self-trapped holes (a peroxide at charge +2) in amorphous In-Ga-Zn oxide (In:Ga:Zn = 2:1:2) (on atoms within a few Å of an O site at the top of the valence band, originally bonded to Zn at 1.85 Å, Zn at 1.90 Å, In at 2.11 Å, Fermi level at the conduction band minimum, against the perfect film) was studied in HSE06 (relaxed in HSE06) (remark: a learned potential made the glass; not checked against measurements, and a related check on crystals missed; one site in one model; the glass itself moved as HSE06 relaxed it), where its defect formation energy, q = +2 equals 2.51 eV.

Within RPBE//rev-vdW-DF2, adsorbed Ru(C2H5)F4 on Al-terminated RuAl(100) (remark: the same calculation in rev-vdW-DF2 missed its lab check) is found to have an E_f (vs. Ru(s), CH4(g), HF(g), H2(g)) of -2.13 eV.

adsorbed SiH2I on Si-terminated Mo5Si3(110) was studied in RPBE//rev-vdW-DF2 (remark: the same calculation in rev-vdW-DF2 missed its lab check), where its formation energy w.r.t. SiH4(g) + HI(g) + H2(g) equals -1.50 eV.

AlCl4 adsorbed on the Al/Ir-terminated IrAl(110) surface was studied in optB88-vdW//rev-vdW-DF2 (remark: the same calculation in rev-vdW-DF2 missed its lab check), where its ΔE_f (vs. Al(s), HCl(g), H2(g)) equals -5.93 eV.